RPBE//rev-vdW-DF2 run on decomposition of the BI adsorbate to B and I adatoms on copper (111) (remark: not checked against measurements) finished: reaction energy at infinite separation of the adsorbed species = 0.63 eV